Ni2Al3 [P-3m1], Ar trapped at a vacancy of Ni
functional: RPBE on rescaled r²SCAN geometries
remark: not checked against measurements
common logarithm of the vacancy content per matrix atom that puts half of the Ar in Ar–vacancy complexes at 100 °C: -19.8
common logarithm of the vacancy content per matrix atom that puts half of the Ar in Ar–vacancy complexes at 400 °C: -11.4
common logarithm of the vacancy content per matrix atom that puts half of the Ar in Ar–vacancy complexes at 800 °C: -7.5

AlSc [Pm-3m], Ar at a vacancy trap on the Al sublattice
functional: PBEsol on rescaled r²SCAN geometries
remark: not checked against measurements
common logarithm of the vacancy content per matrix atom that puts half of the Ar in Ar–vacancy complexes at 100 °C: -45.4
common logarithm of the vacancy content per matrix atom that puts half of the Ar in Ar–vacancy complexes at 400 °C: -25.7
common logarithm of the vacancy content per matrix atom that puts half of the Ar in Ar–vacancy complexes at 800 °C: -16.5